First-principles data

rev-vdW-DF2 run on surface reaction HF(ads) → F(ads) + H(ads) on Al/Ni-terminated NiAl(110) (remark: not checked against measurements) finished: reaction energy (each species adsorbed separately) = -1.07 eV
ωB97M-V/C-PCM//B3LYP-D4 run on the aqueous cleavage of the Si-C bond of Si(OH)3-CH2SiH3 (a cluster model of SiC or SiCO) by HF2⁻, 3 further explicit waters, etchant at 1 mol/L, associative path (remark: this method missed its lab check) finished: Gibbs energy barrier at 25 °C (largest rise from the reactants or any minimum reached first) = 141.5 kJ/mol, log10 of the Eyring rate per bond in s⁻¹ (25 °C, 1 mol/L of etchant) = -12.0